Computed values

HfZr2Ti5N8 (space group R3m) by DFT-r2SCAN → ΔEf -1.90 eV per atom
Sn5As4P (space group I4/mmm) by PET-MAD-S 1.6 (machine-learned potential) → ΔEf -0.02 eV per atom
KScO2 (space group P63/mmc) by MACE-MPA-0 (machine-learned potential) → ΔEf -2.89 eV per atom
Ni3CuSn3 (space group Cm) by r2SCAN+rVV10 → ΔEf -0.07 eV per atom
SrAgSbSe3 (space group P21/m) by DFT-r2SCAN → ΔEf -0.90 eV per atom
SrCaZnP2 (space group Cmc21) by DFT-r2SCAN → ΔEf -1.16 eV per atom
AgGaSTe (space group I212121) by DFT-r2SCAN → ΔEf -0.46 eV per atom
CuSnSb2 (space group I-42d) by DFT (LDA) (remark: doubtful: it includes the strain energy of another functional's geometry) → ΔEf 0.12 eV per atom